* rearranged configuration of a-InGaZnO4 with surface OH after HCl adsorption at 5.2 molecules/nm², 1.16 nm² surface cell: r2SCAN+rVV10 (remark: a rebuilt layer, which a real surface needn't reach; from a provisional projection; one patch of a glass that a learned potential made) mean ICOHP of the intact back bonds to O before the modification (surface Ga bonded to 1 Cl of the added atoms) -6.37 eV, mean ICOHP of the intact back bonds to O after the modification (surface Ga bonded to 1 Cl of the added atoms) -5.71 eV
* amorphous ternary oxide containing indium and gallium in a mole ratio of 1 to 2, O atom (bonded to 2 In and 1 Ga; 3.78 Å from the defect) at an O vacancy (charge +2; the missing O was bonded to 2 In and 1 Ga; nearest metals In at 2.2 Å, In at 2.3 Å, Ga at 2.8 Å, Ga at 3.3 Å and Ga at 3.5 Å): HSE06 on r2SCAN geometries (remark: such values missed their lab check; a learned potential made the glass; includes a lasting rearrangement of the glass) quadrupole coupling C_Q of ¹⁷O 5.45 MHz
* adsorbate-free Ge(100) with buckled Ge-Ge dimers in a p(2×2) arrangement, N atom (in C6H18HfN3; bonded to 2 C and Hf, and to Ge of the surface) of the adsorbed product of the step Hf(NMe2)3* → Hf(NMe2)2* + NMe2* (earlier: Hf(NMe2)4 dissociates at its bond to NMe2), θ = 0.78 nm⁻²: HSE06 ΔSCF on r2SCAN+rVV10 geometries (remark: its lab check passed, but had no case like this; the product may have lower forms) core-level N 1s binding energy (from the vacuum level of the adsorbate-free surface, calibrated to one measured line) 404.31 eV
* Cu [Fm-3m], randomly placed Zn atoms on Cu sites, 12.0 per 100 lattice sites: r2SCAN on PBEsol geometries rough share of the projected density of states at the Fermi level (on Cu) 92 %, rough share of the projected density of states at the Fermi level (on Zn) 8 %
* orthorhombic rhodium silicide [Pnma], carbon interstitial (C_{i}), most favorable site, C coordination: 3 Si + 2 Rh, host Si off-lattice: r²SCAN vibrational energy ħω of C in the fixed host (lowest of three modes) 51 meV, vibrational energy ħω of C in the fixed host (middle of three modes) 72 meV, vibrational energy ħω of C in the fixed host (highest of three modes) 105 meV
* Sn_Mo–H_ad complex in free-standing monolayer 2H-MoS2: rev-vdW-DF2 (remark: such values missed their lab check) transition level above valence band (+1/0) 0.09 eV, transition level below conduction band (+1/0) 1.64 eV, transition level relative to the vacuum level (+1/0) -6.07 eV, transition level above valence band (0/-1) 0.93 eV, transition level below conduction band (0/-1) 0.80 eV, transition level relative to the vacuum level (0/-1) -5.23 eV
* Si2N2O [Cmc21], vanadium (V, which isn't a vacancy) on Si's site, charge +1: r²SCAN (remark: such values missed their lab check; the frozen core may make Si's shifts 10 to 20% too large) initial-state Si 2p binding-energy shift from the perfect crystal (one atom 3.0 Å from the defect's centre, the lower in value of 2 sorts there) 0.74 eV, initial-state Si 2p binding-energy shift from the perfect crystal (mean over 3 atoms 3.0 Å from the defect's centre, the higher in value of 2 sorts there) 0.85 eV, initial-state Si 2p binding-energy shift from the perfect crystal (mean over 2 atoms 3.1 Å from the defect's centre) 0.80 eV, initial-state Si 2p binding-energy shift from the perfect crystal (one atom 3.3 Å from the defect's centre) 0.56 eV
* a-InGaZnO (In:Ga:Zn = 5:1:3), O atom (bonded to 3 In and 1 Zn; 3.04 Å from the defect) at an O vacancy with one H 2.4 Å away (charge -1; as H on metal; the missing O was bonded to 2 In, 1 Ga and 1 Zn; the metals nearest to the vacant site are In at 1.5 Å, In at 1.8 Å, Zn at 2.6 Å, Ga at 2.9 Å and Zn at 3.7 Å): HSE06 on r2SCAN geometries (remark: such values missed their lab check; a learned potential made the glass; it may ionize in a larger cell; metals trap two of the electrons, and in HSE06 such forms are almost never as stable as charge +1) quadrupole coupling C_Q of ¹⁷O -1.63 MHz
* amorphous ternary oxide containing indium and gallium in a mole ratio of 1 to 5, O atom (bonded to 3 Ga at 1.85 to 2.05 Å), quenched structure 3, no defects: HSE06 on r2SCAN geometries (remark: such values missed their lab check; a learned potential made the glass) quadrupole coupling C_Q of ¹⁷O 4.60 MHz
* magnesium aluminum oxide spinel [Fd-3m], yttrium-on-aluminum substitution (Y_{Al}): DD-RSH-CAM (remark: a further charge may be stable) highest stable charge 1 e, lowest stable charge -1 e
* h-BN [P63/mmc], Si on B's site next to a vacancy of N, at the measured lattice, charge +1, spin 1/2, about C2 symmetry, nucleus: N with 3 B at 1.41 to 1.45 Å, 1.41 Å from the atom with the most spin, mean of 2 alike: PBEsol on HSE06 geometries isotropic ¹⁴N hyperfine coupling a 11.5 MHz, axial ¹⁴N hyperfine coupling b (A∥ = a + 2b) 2.29 MHz, quadrupole coupling eQVzz/h of ¹⁴N -0.35 MHz, net spin on the atom (in its Voronoi cell) 0.030 electrons
* monoclinic hafnium dioxide, niobium–fluorine complex (Nb_{Hf}–F_{i}), charge -1, spin 1/2, about C1 symmetry, nucleus: O with 2 Hf at 2.04 to 2.05 Å and 1 Nb at 2.09 Å, 2.09 Å from the atom with the most spin: HSE isotropic ¹⁷O hyperfine coupling a 1.21 MHz, axial ¹⁷O hyperfine coupling b (A∥ = a + 2b) -3.87 MHz, net spin on the atom (in its Voronoi cell) 0.031 electrons, net p spin on the atom (in its PAW sphere) 0.007 electrons
* SiH(NMe2)3 adsorbed on bare GaN(10-10), coverage 1.01 per nm², reacted: split into SiC4H13N2 (on Ga and N) and C2H6N (on Ga), 1 Si-N bond opened: RPBE-D3//r2SCAN+rVV10 (remark: not checked against measurements; other products may be lower) reactive adsorption energy from the gas (negative if exothermic) -3.03 eV
* (100)-oriented orthorhombic Hf0.5Zr0.5O2 on amorphous SiO2, O vacancy with 2 Al in place of Hf and Zr beside it (charge -2; 1.0 Å into the orthorhombic Hf0.5Zr0.5O2 from the interface; nearest its centre are O at 1.9 Å, Si at 1.9 Å and Al at 2.0 Å) in a stack: PBEsol on HSE06 geometries (remark: atoms' shifts narrowly missed their lab check; one small model of the interface; the alloy is an ordered stand-in) initial-state O 1s binding-energy shift caused by the defect (one atom 1.9 Å from the defect's centre) -0.82 eV, initial-state Si 2p binding-energy shift caused by the defect (one atom 1.9 Å from the defect's centre) -1.39 eV, initial-state O 1s binding-energy shift caused by the defect (one atom 2.1 Å from the defect's centre) -0.57 eV, initial-state O 1s binding-energy shift caused by the defect (one atom 2.6 Å from the defect's centre, the 3rd highest in value of 3 sorts there) -0.59 eV, initial-state O 1s binding-energy shift caused by the defect (one atom 2.6 Å from the defect's centre, the 2nd highest in value of 3 sorts there) -0.48 eV, initial-state O 1s binding-energy shift caused by the defect (one atom 2.6 Å from the defect's centre, the highest in value of 3 sorts there) -0.41 eV
* amorphous In-Ga-Zn oxide (In:Ga:Zn = 2:1:2), In atom (bonded to 6 O; to 5 O without the defect; 3.85 Å from the defect) at an O vacancy with one H 2.9 Å away (charge -1; as H on metal; the missing O was bonded to 2 Ga and 1 Zn; the metals nearest to the vacant site are In at 2.1 Å, In at 2.1 Å, Zn at 2.2 Å, Zn at 3.3 Å and Ga at 3.4 Å): LAK on r2SCAN geometries (remark: such values missed their lab check, which had only other elements; a learned potential made the glass; it may ionize in a larger cell; metals trap two of the electrons, and in HSE06 such forms are almost never as stable as charge +1; includes a lasting rearrangement of the glass) quadrupole coupling C_Q of ¹¹⁵In -112 MHz
* α-aluminium oxide [R-3c], tin-on-aluminum substitution (Sn_{Al}), overall spin moment 0 μB when the defect charge is +1, 1 μB when it is 0: r2SCAN + one-dimensional multiphonon theory with HSE06 coupling (remark: one charge is never the lowest (negative U); from an extrapolated curve; near or past the s-wave limit, so it only shows fast capture; such values missed their lab check badly, and real capture can be far faster) direct multiphonon capture cross-section at 300 K (electron capture at charge +1) 1.2e-12 cm²
* H atom in an interstitial position near the boundary between orthorhombic HfO2(100) and amorphous SiO2, 4.0 Å into the orthorhombic HfO2 from interface 2, bonded to 1 O at charge +1, bonded to 3 Hf at charge -2, Fermi level at the VBM of orthorhombic HfO2, against H2 molecules: HSE (remark: one site in one model; not checked against measurements) formation energy (charge +1) -2.72 eV, formation energy (charge -1) 4.85 eV
* bare W(100), one impact of a neutral 25 eV He atom, incident along the normal, on a line that passes 1.21 Å from W at the top and 1.58 Å from W at the top, slab at 0 K, depths below the host's highest atom, negative above it: r2SCAN molecular dynamics (remark: the slab is thin for this impact; one trajectory, not a mean) depth of the projectile (at 0.4 fs) -3.27 Å, depth of the projectile (at 2.3 fs) -2.62 Å, depth of the projectile (at 4.1 fs) -1.97 Å, depth of the projectile (at 6 fs) -1.32 Å, depth of the projectile (at 8 fs) -0.68 Å, depth of the projectile (at 10.3 fs) -0.05 Å
* the gas-phase oxidative addition IrCl3 + HI → IrHCl3I: r2SCAN-D4//ωB97X-D3(BJ) (remark: the same calculation in ωB97M-V missed its lab check on activation energies; strong spin-orbit coupling is left out) activation enthalpy at 298 K (from separated reactants, triplet path) -50.9 kJ/mol
* amorphous ternary oxide containing gallium and zinc in a mole ratio of 2 to 1, Ga atom (bonded to 5 O; 2.45 Å from the defect) at interstitial H (charge +1; as a hydroxyl; nearest metals Zn at 2.4 Å, Ga at 2.4 Å, Ga at 2.6 Å, Zn at 2.6 Å and Ga at 2.8 Å): HSE06 on r2SCAN geometries (remark: such values missed their lab check; a learned potential made the glass; includes a lasting rearrangement of the glass) quadrupole coupling C_Q of ⁷¹Ga 6.1 MHz
* gallium(III) arsenide [F-43m], ordered Te-for-As substitution (1 per 8 As sites), cell formula Ga8As7Te, SG F-43m, charge 0, tensile axis [111], other σij = 0: r²SCAN true tensile stress (at 1% tensile strain) 0.49 GPa, true tensile stress (at 2.5% tensile strain) 1.85 GPa, true tensile stress (at 5% tensile strain) 4.14 GPa, true tensile stress (at 7.5% tensile strain) 6.36 GPa, true tensile stress (at 10% tensile strain) 8.19 GPa, true tensile stress (at 12.5% tensile strain) 9.54 GPa
* solid-phase Mn(C11H12N)(CO)3, molecular solid, P-1, 2 f.u. per primitive cell: rev-vdW-DF2 mean Mn-C bond length 2.035 Å, shortest intermolecular C-C contact 3.26 Å, shortest intermolecular O-H contact 2.45 Å, shortest intermolecular C-H contact 2.88 Å, shortest intermolecular Mn-N contact 4.20 Å
* a-InGaZnO (In:Ga:Zn = 1:2:1), Ga atom (with a share of the trapped electrons; neighbours O at 1.85, 1.87 and 1.87 Å; nearest metal Zn at 2.48 Å; 1.28 Å from the defect) at an O vacancy (charge 0; the missing O was bonded to 2 Ga and 2 Zn; nearest metals Ga at 1.3 Å, Zn at 1.8 Å, Zn at 2.0 Å, Ga at 2.4 Å and Ga at 3.2 Å): r²SCAN (remark: not checked against measurements; a learned potential made the glass; includes a lasting rearrangement of the glass; with the core hole its sign may differ) initial-state Ga 1s binding-energy shift (relative to its element's mean in the defect-free film) 0.18 eV, initial-state Ga 1s binding-energy shift (relative to the same atom without the defect) 0.23 eV
* cubic nickel [Fm-3m], (501) surface, non-reconstructed, misoriented from the (100) plane: r2SCAN+rVV10 on rescaled PBEsol geometries (remark: not checked against measurements) work function 4.78 eV; vs observed: Ni (Fm-3m): work function 5.22 eV